the reactant complex of the gas-phase abstraction GeH4 + O → GeH3 + OH, triplet | ωB97X-D3(BJ) | S_rel (298 K, 1 bar, separated reactants as zero): -57.7 J/(mol K) | Hirshfeld partial charge summed over the first reactant's atoms: -0.02 e | excess of spin-up over spin-down electrons on the first reactant's atoms: 0.03
the reactant complex of the gas-phase protolysis Ti(NH2)2Cl2 + NH3 → Ti(NH2)3Cl + HCl, singlet | ωB97X-D3(BJ) | S_rel (298 K, 1 bar, separated reactants as zero): -150.9 J/(mol K) | Hirshfeld partial charge summed over the first reactant's atoms: -0.23 e